Simulation summary

- bismuth(0001) contact on Mg4Ta2O9(0001): r2SCAN+rVV10 with HSE06 band edges (remark: this method failed a lab check: a barrier's change between two metals on one substrate) electron barrier 3.21 eV, hole barrier 2.67 eV
- hafnium carbide (100) contact on calcium oxide (100): r2SCAN+rVV10 with HSE06 band edges (remark: this method failed a lab check: a barrier's change between two metals on one substrate) electron barrier 1.67 eV, hole barrier 3.64 eV
- monolayer platinum ditelluride/1T-TaS2: r2SCAN+rVV10 with HSE06 band edges (remark: this method failed a lab check: a barrier's change between two contacts, against spectra) electron barrier 0.851 eV, hole barrier -0.200 eV
- interface between Lu5Si3 and silicon(111): r2SCAN with HSE06 band edges electron barrier 0.177 eV, hole barrier 0.942 eV
- titanium disilicide (111) (Fddd) contact on sodium telluride (111): r2SCAN+rVV10 with HSE06 band edges (remark: this method failed a lab check: a barrier's change between two metals on one substrate) electron barrier 1.41 eV, hole barrier 1.31 eV
- Fm-3m YH2(110) on R-3m NaYS2(10-14): r2SCAN+rVV10 with HSE06 band edges (remark: this method failed a lab check: a barrier's change between two metals on one substrate) electron barrier 0.211 eV, hole barrier 2.97 eV
- gold(111) on top of rutile-structured silica(100): r2SCAN+rVV10 with HSE06 band edges electron barrier 2.90 eV; vs observed: Au on SiO2 (amorphous): Schottky barrier for electrons = 4.1 eV (film, metal Fermi level to SiO2 conduction band edge)
- scandium monosilicide (010) contact on zinc germanium arsenide (110): r2SCAN+rVV10 with HSE06 band edges (remark: this method failed a lab check: a barrier's change between two metals on one substrate) electron barrier 0.726 eV, hole barrier 0.295 eV